Computed values

Compound; Space group; Case; Theory; Remark; Result
Pd5ZnSe; P4/mmm; DFT-r2SCAN optimised crystal structure; GGA-PBEsol; -; "Sharvin conductance per unit area through the (001) plane 0.292 ×10¹⁵ S/m²; Sharvin conductance per unit area through the (100) plane 0.209 ×10¹⁵ S/m²; Sharvin conductance per unit area through the (110) plane 0.209 ×10¹⁵ S/m²; Sharvin conductance per unit area through the (101) plane 0.233 ×10¹⁵ S/m²; Sharvin conductance per unit area through the (111) plane 0.220 ×10¹⁵ S/m²"
α-NbPd3; -; DFT-r2SCAN optimised crystal structure; GGA-PBEsol; -; "Sharvin conductance per unit area through the (001) plane 0.465 ×10¹⁵ S/m²; Sharvin conductance per unit area through the (100) plane 0.589 ×10¹⁵ S/m²; Sharvin conductance per unit area through the (110) plane 0.630 ×10¹⁵ S/m²; Sharvin conductance per unit area through the (101) plane 0.563 ×10¹⁵ S/m²; Sharvin conductance per unit area through the (111) plane 0.611 ×10¹⁵ S/m²"
hcp Re; P63/mmc; DFT-r2SCAN optimised crystal structure; r²SCAN; the lattice has imaginary phonons at 295 K in one or more functionals; "Sharvin conductance per unit area through the (0001) plane 1.51 ×10¹⁵ S/m²; Sharvin conductance per unit area through the (10-10) plane 1.11 ×10¹⁵ S/m²; Sharvin conductance per unit area through the (11-20) plane 1.11 ×10¹⁵ S/m²; Sharvin conductance per unit area through the (10-11) plane 1.21 ×10¹⁵ S/m²"
o-ZrRuP; -; r2SCAN-relaxed structure, b < a < c; LAK; -; Sharvin conductance per unit area through the (111) plane 0.419 ×10¹⁵ S/m²
CaAu2; Imma; r2SCAN structure, axes a < b < c; r²SCAN; -; Sharvin conductance per unit area through the (111) plane 0.506 ×10¹⁵ S/m²
rock-salt NbC; Fm-3m; -; LAK; not checked against measurements; "Sharvin conductance per unit area through the (001) plane 0.919 ×10¹⁵ S/m²; Sharvin conductance per unit area through the (110) plane 1.05 ×10¹⁵ S/m²; Sharvin conductance per unit area through the (111) plane 1.11 ×10¹⁵ S/m²; ⟨G/A⟩ in the ballistic limit, averaged over all plane normals 1.05 ×10¹⁵ S/m²"
ZrCo3B2; R-3m; r2SCAN structure; LAK; -; "Sharvin conductance per unit area through the (0001) plane 0.638 ×10¹⁵ S/m²; Sharvin conductance per unit area through the (10-10) plane 0.288 ×10¹⁵ S/m²; Sharvin conductance per unit area through the (11-20) plane 0.286 ×10¹⁵ S/m²; Sharvin conductance per unit area through the (10-11) plane 0.476 ×10¹⁵ S/m²"
NiB; Cmcm; -; r²SCAN; not checked against measurements; "Sharvin conductance per unit area through the (001) plane 0.847 ×10¹⁵ S/m²; Sharvin conductance per unit area through the (100) plane 0.583 ×10¹⁵ S/m²; Sharvin conductance per unit area through the (010) plane 0.704 ×10¹⁵ S/m²; Sharvin conductance per unit area through the (110) plane 0.604 ×10¹⁵ S/m²; Sharvin conductance per unit area through the (101) plane 0.679 ×10¹⁵ S/m²; Sharvin conductance per unit area through the (011) plane 0.796 ×10¹⁵ S/m²"
YAu2Si2; I4/mmm; -; r²SCAN; not checked against measurements; "Sharvin conductance per unit area through the (001) plane 0.439 ×10¹⁵ S/m²; Sharvin conductance per unit area through the (100) plane 0.421 ×10¹⁵ S/m²; Sharvin conductance per unit area through the (110) plane 0.414 ×10¹⁵ S/m²; Sharvin conductance per unit area through the (101) plane 0.433 ×10¹⁵ S/m²; Sharvin conductance per unit area through the (111) plane 0.420 ×10¹⁵ S/m²; ⟨G/A⟩ in the ballistic limit, averaged over all plane normals 0.436 ×10¹⁵ S/m²"
Pd8In2Se; P4/mmm; DFT-r2SCAN optimised crystal structure; LAK; -; "Sharvin conductance per unit area through the (001) plane 0.202 ×10¹⁵ S/m²; Sharvin conductance per unit area through the (100) plane 0.329 ×10¹⁵ S/m²; Sharvin conductance per unit area through the (110) plane 0.323 ×10¹⁵ S/m²; Sharvin conductance per unit area through the (101) plane 0.322 ×10¹⁵ S/m²; Sharvin conductance per unit area through the (111) plane 0.323 ×10¹⁵ S/m²"
La2B3Br; P-6m2; r2SCAN structure; LAK; -; "Sharvin conductance per unit area through the (0001) plane 0.159 ×10¹⁵ S/m²; Sharvin conductance per unit area through the (10-10) plane 0.175 ×10¹⁵ S/m²; Sharvin conductance per unit area through the (11-20) plane 0.173 ×10¹⁵ S/m²; Sharvin conductance per unit area through the (10-11) plane 0.178 ×10¹⁵ S/m²"
Li2RhAl; F-43m; r2SCAN structure; r²SCAN + SOC; -; "Sharvin conductance per unit area through the (001) plane 0.801 ×10¹⁵ S/m²; Sharvin conductance per unit area through the (110) plane 0.757 ×10¹⁵ S/m²; Sharvin conductance per unit area through the (111) plane 0.764 ×10¹⁵ S/m²"
MnP-type ZrTe; -; r2SCAN-optimized geometry with lattice parameters b < c < a; r²SCAN; -; Sharvin conductance per unit area through the (111) plane 0.194 ×10¹⁵ S/m²
Zr2InC MAX phase; P63/mmc; DFT-r2SCAN optimised crystal structure; r²SCAN + SOC; -; "Sharvin conductance per unit area through the (0001) plane 0.130 ×10¹⁵ S/m²; Sharvin conductance per unit area through the (10-10) plane 0.418 ×10¹⁵ S/m²; Sharvin conductance per unit area through the (11-20) plane 0.397 ×10¹⁵ S/m²; Sharvin conductance per unit area through the (10-11) plane 0.413 ×10¹⁵ S/m²"
NbPS; Immm; structure optimized with r2SCAN, axes chosen so that c > b > a; GGA-PBEsol; -; "Sharvin conductance per unit area through the (001) plane 0.230 ×10¹⁵ S/m²; Sharvin conductance per unit area through the (100) plane 0.377 ×10¹⁵ S/m²; Sharvin conductance per unit area through the (010) plane 0.414 ×10¹⁵ S/m²; Sharvin conductance per unit area through the (110) plane 0.423 ×10¹⁵ S/m²; Sharvin conductance per unit area through the (101) plane 0.371 ×10¹⁵ S/m²; Sharvin conductance per unit area through the (011) plane 0.407 ×10¹⁵ S/m²"
Zr3Pd4; R-3; DFT-r2SCAN optimised crystal structure; LAK; -; "Sharvin conductance per unit area through the (0001) plane 0.436 ×10¹⁵ S/m²; Sharvin conductance per unit area through the (10-10) plane 0.304 ×10¹⁵ S/m²; Sharvin conductance per unit area through the (11-20) plane 0.303 ×10¹⁵ S/m²; Sharvin conductance per unit area through the (10-11) plane 0.413 ×10¹⁵ S/m²"
ZrAu3; Pmmn; axes labelled so that a is shorter than b; TASK; not checked against measurements; "Sharvin conductance per unit area through the (001) plane 0.416 ×10¹⁵ S/m²; Sharvin conductance per unit area through the (100) plane 0.490 ×10¹⁵ S/m²; Sharvin conductance per unit area through the (010) plane 0.709 ×10¹⁵ S/m²; Sharvin conductance per unit area through the (110) plane 0.557 ×10¹⁵ S/m²; Sharvin conductance per unit area through the (101) plane 0.484 ×10¹⁵ S/m²; Sharvin conductance per unit area through the (011) plane 0.561 ×10¹⁵ S/m²"
SnTaS2; P63/mmc; DFT-r2SCAN optimised crystal structure; r²SCAN; -; "Sharvin conductance per unit area through the (0001) plane 0.111 ×10¹⁵ S/m²; Sharvin conductance per unit area through the (10-10) plane 0.359 ×10¹⁵ S/m²; Sharvin conductance per unit area through the (11-20) plane 0.342 ×10¹⁵ S/m²; Sharvin conductance per unit area through the (10-11) plane 0.359 ×10¹⁵ S/m²"
Mg2Cu; Fddd; structure optimized with r2SCAN, axes chosen so that c > b > a; HSE; -; Sharvin conductance per unit area through the (111) plane 0.567 ×10¹⁵ S/m²
Mg4Ir7As6; Im-3m; DFT-r2SCAN optimised crystal structure; r²SCAN; -; "Sharvin conductance per unit area through the (001) plane 0.270 ×10¹⁵ S/m²; Sharvin conductance per unit area through the (110) plane 0.290 ×10¹⁵ S/m²; Sharvin conductance per unit area through the (111) plane 0.301 ×10¹⁵ S/m²"
Ba3Al5; P63/mmc; DFT-r2SCAN optimised crystal structure; r²SCAN + SOC; -; "Sharvin conductance per unit area through the (0001) plane 0.242 ×10¹⁵ S/m²; Sharvin conductance per unit area through the (10-10) plane 0.185 ×10¹⁵ S/m²; Sharvin conductance per unit area through the (11-20) plane 0.187 ×10¹⁵ S/m²; Sharvin conductance per unit area through the (10-11) plane 0.206 ×10¹⁵ S/m²"
SrMg2Pd; Cmcm; r2SCAN-optimized geometry with lattice parameters a < c < b; LAK; -; Sharvin conductance per unit area through the (111) plane 0.513 ×10¹⁵ S/m²
BaCu2Ga; R-3m; DFT-r2SCAN optimised crystal structure; LAK; -; "Sharvin conductance per unit area through the (0001) plane 0.184 ×10¹⁵ S/m²; Sharvin conductance per unit area through the (10-10) plane 0.624 ×10¹⁵ S/m²; Sharvin conductance per unit area through the (11-20) plane 0.605 ×10¹⁵ S/m²; Sharvin conductance per unit area through the (10-11) plane 0.614 ×10¹⁵ S/m²"
CuS2; Pnnm; -; HSE; not checked against measurements; "Sharvin conductance per unit area through the (111) plane 0.620 ×10¹⁵ S/m²; ⟨G/A⟩ in the ballistic limit, averaged over all plane normals 0.615 ×10¹⁵ S/m²"
hexagonal ZrP; -; DFT-r2SCAN optimised crystal structure; r²SCAN + SOC; -; "Sharvin conductance per unit area through the (0001) plane 0.226 ×10¹⁵ S/m²; Sharvin conductance per unit area through the (10-10) plane 0.314 ×10¹⁵ S/m²; Sharvin conductance per unit area through the (11-20) plane 0.323 ×10¹⁵ S/m²; Sharvin conductance per unit area through the (10-11) plane 0.310 ×10¹⁵ S/m²"
ScPtSi; Pnma; r2SCAN-relaxed structure, b < a < c; HSE; -; "Sharvin conductance per unit area through the (001) plane 0.255 ×10¹⁵ S/m²; Sharvin conductance per unit area through the (100) plane 0.324 ×10¹⁵ S/m²; Sharvin conductance per unit area through the (010) plane 0.596 ×10¹⁵ S/m²; Sharvin conductance per unit area through the (110) plane 0.527 ×10¹⁵ S/m²; Sharvin conductance per unit area through the (101) plane 0.304 ×10¹⁵ S/m²; Sharvin conductance per unit area through the (011) plane 0.539 ×10¹⁵ S/m²"
MgAu2Ga; P63/mmc; -; TASK; not checked against measurements; "Sharvin conductance per unit area through the (0001) plane 0.360 ×10¹⁵ S/m²; Sharvin conductance per unit area through the (10-10) plane 0.611 ×10¹⁵ S/m²; Sharvin conductance per unit area through the (11-20) plane 0.582 ×10¹⁵ S/m²; Sharvin conductance per unit area through the (10-11) plane 0.584 ×10¹⁵ S/m²; ⟨G/A⟩ in the ballistic limit, averaged over all plane normals 0.533 ×10¹⁵ S/m²"
LaPd; Cmcm; -; LAK; not checked against measurements; "Sharvin conductance per unit area through the (001) plane 0.713 ×10¹⁵ S/m²; Sharvin conductance per unit area through the (100) plane 0.543 ×10¹⁵ S/m²; Sharvin conductance per unit area through the (010) plane 0.488 ×10¹⁵ S/m²; Sharvin conductance per unit area through the (110) plane 0.556 ×10¹⁵ S/m²; Sharvin conductance per unit area through the (101) plane 0.669 ×10¹⁵ S/m²; Sharvin conductance per unit area through the (011) plane 0.678 ×10¹⁵ S/m²"
BaSn5; P6/mmm; DFT-r2SCAN optimised crystal structure; r²SCAN; -; "Sharvin conductance per unit area through the (0001) plane 0.283 ×10¹⁵ S/m²; Sharvin conductance per unit area through the (10-10) plane 0.671 ×10¹⁵ S/m²; Sharvin conductance per unit area through the (11-20) plane 0.682 ×10¹⁵ S/m²; Sharvin conductance per unit area through the (10-11) plane 0.597 ×10¹⁵ S/m²"
La3Cu4P4O2; I4/mmm; DFT-r2SCAN optimised crystal structure; r²SCAN; -; "Sharvin conductance per unit area through the (001) plane 0.0607 ×10¹⁵ S/m²; Sharvin conductance per unit area through the (100) plane 0.285 ×10¹⁵ S/m²; Sharvin conductance per unit area through the (110) plane 0.249 ×10¹⁵ S/m²; Sharvin conductance per unit area through the (101) plane 0.283 ×10¹⁵ S/m²; Sharvin conductance per unit area through the (111) plane 0.249 ×10¹⁵ S/m²"
Ca2Cu6P5; I4/mmm; DFT-r2SCAN optimised crystal structure; HSE; -; "Sharvin conductance per unit area through the (001) plane 0.145 ×10¹⁵ S/m²; Sharvin conductance per unit area through the (100) plane 0.241 ×10¹⁵ S/m²; Sharvin conductance per unit area through the (110) plane 0.237 ×10¹⁵ S/m²; Sharvin conductance per unit area through the (101) plane 0.241 ×10¹⁵ S/m²; Sharvin conductance per unit area through the (111) plane 0.237 ×10¹⁵ S/m²"
Pt2Ga; Pmma; r2SCAN-optimized geometry with lattice parameters b < c < a; HSE; -; Sharvin conductance per unit area through the (111) plane 0.142 ×10¹⁵ S/m²